Simulation summary

Mo(110), with half a layer of O in threefold hollows (2×1), surface Mo atom (bonded to O and 10 Mo, and to C of the adsorbate; 1.1 Å below the adsorbate-free surface's top heavy atom) beside intact adsorbed benzaldehyde, coverage 0.89 per nm²; r2SCAN ΔSCF on r2SCAN+rVV10 geometries (remark: its lab check passed, but had no case like this); Mo 3d5/2 core-level binding energy relative to E_F (calibrated against one experimental peak): 227.87 eV; ΔE_B(Mo 3d5/2) relative to the substrate line: -0.03 eV; initial-state part of BE(Mo 3d5/2) − BE(substrate Mo 3d5/2): 0.08 eV; screening component of the substrate-referenced molybdenum 3d5/2 binding-energy shift: -0.11 eV
monoclinic HfO2 (P21/c) alloyed with Y and P at 9.38% and 9.38% of the metal sites, respectively, zero pressure, one Hf26Y3P3O64 SQS; GGA-PBEsol (remark: not checked against measurements); tr(ε_∞)/3: 4.64
gas-phase dissociative ionization e⁻ + SiMe3(iBu) → SiMe3 + iBu⁺ (rearranged) + 2 e⁻; B2GP-PLYP-D3(BJ)//ωB97X-D3(BJ) (remark: not checked against measurements); thermochemical threshold at 0 K: 10.18 eV
amorphous indium gallium oxide with an atomic In:Ga ratio of 1:5, Ga atom (neighbours O at 1.78, 1.81 and 1.84 Å; nearest metal Ga at 2.82 Å; 1.47 Å from the defect) at an O vacancy (charge +1; the missing O was bonded to 1 In and 2 Ga; nearest metals Ga at 1.5 Å, Ga at 2.0 Å, In at 2.5 Å, Ga at 3.3 Å and Ga at 3.6 Å); r²SCAN (remark: not checked against measurements; a learned potential made the glass; this method's Ga and In couplings were 30 to 70% too small in two measured radicals; the isotropic part lacks core polarization; this form is never the stable one in HSE06); a_iso for ⁶⁹Ga: 531 MHz; ⁶⁹Ga principal HFCC (smallest in magnitude): 479 MHz; intermediate-magnitude principal value of the ⁶⁹Ga hyperfine tensor: 484 MHz; ⁶⁹Ga HFC tensor principal value of greatest magnitude: 632 MHz
elementary step (CH3)3CNH* → (CH3)3CN* + H* on the N-terminated (10-11) surface of ε-phase TaN; harmonic transition-state theory on RPBE//rev-vdW-DF2; log10 of the forward rate constant in s⁻¹ at 200 °C: 5.1; log10 of the forward rate constant in s⁻¹ at 300 °C: 6.5; log10 of the forward rate constant in s⁻¹ at 400 °C: 7.5; log10 of the reverse rate coefficient in s⁻¹ per surface site at 300 °C, for unit coverages of the reacting species: -0.6
SiBr2Cl* on the Si-terminated hexagonal MoSi2(10-11) surface; rev-vdW-DF2 (remark: the surface itself rearranges); shortest Si-Si bond length at the adsorbate/surface interface: 2.36 angstrom; nearest-neighbour Br_ads–Mo_surf distance: 2.81 angstrom; nearest-neighbour Br_ads–Si_surf distance: 2.81 angstrom; Cl-Si bond length of the adsorbed species: 2.07 angstrom; longest intra-adsorbate Si-Br bond length: 2.44 angstrom
single Mo adatom on the Ru(0001) surface alloy with 25 at.% Bi in the outermost layer; GGA-PBEsol (remark: not checked against measurements; a lower route may have been missed; the adatom is metastable, as it's lower once it enters or rearranges the surface; the clean slab's structure differs between functionals; the added element's arrangement is assumed); exchange diffusion barrier with a surface atom: 1.073 eV
a-In–Ga–Zn–O with cation ratio In:Ga:Zn = 1:1:2, O atom (bonded to 2 In and 2 Zn; to 2 In and 1 Zn without the defect; 3.69 Å from the defect) at an O vacancy holding two H (charge +2; as one H on metal and a hydroxyl; the missing O was bonded to 2 In and 2 Zn; nearest metals In at 2.0 Å, Zn at 2.5 Å, In at 2.8 Å, Zn at 3.1 Å and Zn at 3.5 Å); r²SCAN (remark: not checked against measurements; a learned potential made the glass; without the cell's charged background, about 0.2 eV higher per unit of positive charge; with the core hole its sign may differ); O 1s binding energy shift in the initial-state approximation, relative to the O mean in the pristine film: 0.60 eV; initial-state O 1s core-level binding energy shift relative to the same atom in the defect-free structure: 0.89 eV
amorphous SiO2 surface at a coverage of 4.1 OH per nm², C atom (in C5H9N2, which has no bond to the surface; bonded to H and 2 N) of reacted 1,3-dimethylimidazol-2-ylidene (turned into C5H9N2 (with H from the slab, with no bond to the surface)), coverage 0.69 × 10¹⁴ cm⁻²; PBEsol ΔSCF on r2SCAN+rVV10 geometries (remark: its lab check passed, but had no case like this; one small patch, and a learned potential made the glass; the surface is metastable, as it has a lower form; other products may be lower); carbon 1s ionisation energy referred to the adsorbate-free surface's vacuum level after calibration against a single measured line: 292.95 eV
an O vacancy holding one H in amorphous In-Ga-Zn oxide (In:Ga:Zn = 10:1:1), charge -1, with H bonded to Zn at 1.54 Å, Ga at 1.83 Å, and 2.22 Å from the nearest O; r²SCAN (remark: a learned potential made the glass; this method's wavenumbers just missed their lab check); maximum harmonic vibrational wavenumber of H: 1958 cm^-1; net Bader charge of H: -0.42 e
gas-phase reaction AlCpCl2 → AlCpCl + Cl; a collision-limit estimate on ωB97M(2)//PBE0-D3(BJ) with Lindemann falloff (remark: not checked against measurements); common logarithm of an upper bound to k in s⁻¹ at 300 °C, N2 bath gas at 100 Pa: -26.3
gaseous RuMeF3, name: trifluoro(methyl)ruthenium; ωB97M-V//ωB97X-D3(BJ) (remark: a ground state's spin is unsure); Ru 4d weight in the hole orbital created by vertical ionization: 79 %; F 2p weight in the hole orbital created by vertical ionization: 15 %; r.m.s. radius of the orbital that loses an electron on vertical ionisation: 1.2 angstrom